Computed values

crystal  symmetry  system  method  result
C16H6F4N2O2  P21/c  at 6 GPa  r2SCAN+D3(BJ)  longest C bond length in the first coordination shell 1.474 angstrom; volumetric strain -16.99 %
Sn4Si9C  Cm  ε_[001] = -1.6%, uniaxial  DFT (r2SCAN)  longest C bond length in the first coordination shell 2.176 angstrom; mean transverse strain ε_trans 0.324 %
Ba5YC6  C2/m  ε_[010] = -0.75%, uniaxial  DFT (PBEsol)  longest C bond length in the first coordination shell 2.444 angstrom; mean transverse strain ε_trans 0.318 %
monoclinic Ag2CO3  -  ε_[100] = +1.5%, uniaxial  DFT (r2SCAN)  longest C bond length in the first coordination shell 1.301 angstrom; mean transverse strain ε_trans -0.337 %
ZrV2C  Cmcm  ε_biax = -2.4% in the (010) plane  DFT (r2SCAN)  longest C bond length in the first coordination shell 2.678 angstrom; lattice strain perpendicular to the (010) planes 1.976 %
C5H3I2N  Fmm2  ε_[100] = +0.75%, uniaxial  HSE06+D3  longest C bond length in the first coordination shell 1.386 angstrom; mean transverse strain ε_trans -0.064 %
Ti2NbWC3  Cm  ε_biax = +2.4% in the (001) plane  DFT (r2SCAN)  longest C bond length in the first coordination shell 2.234 angstrom; lattice strain perpendicular to the (001) planes -1.372 %
CO2  Pbcn  ε_biax = -1.5% in the (100) plane  HSE06+D3  longest C bond length in the first coordination shell 1.162 angstrom
C3H6N8  P-1  at 1.5 GPa  r2SCAN+D3(BJ)  longest C bond length in the first coordination shell 1.386 angstrom; volumetric strain -5.688 %
C2H10BN  P21/c  at 1.5 GPa  HSE06+D3  longest C bond length in the first coordination shell 1.088 angstrom; volumetric strain -10.08 %
C6H6N2O2Te  P-1  at 0.5 GPa  r2SCAN+D3(BJ)  longest C bond length in the first coordination shell 1.463 angstrom; volumetric strain -3.882 %
Ta2Nb2C5  Cm  ε_biax = +2.4% in the (001) plane  DFT (r2SCAN)  longest C bond length in the first coordination shell 2.369 angstrom; lattice strain perpendicular to the (001) planes -1.524 %